First-principles data

Within r²SCAN, Mo interstitial at the Lomer dislocation in Si (Fd-3m, no. 227) (Burgers vector 1/2⟨110⟩, line along ⟨110⟩, glide plane (001), core structure: 5/7 ring, one defect per 15.4 Å of line) (remark: this method missed its lab check; the crystal between the cell's cores is strongly sheared) is found to have a defect–dislocation interaction energy at defect charge q = 0, with attraction counted as positive of 0.73 eV.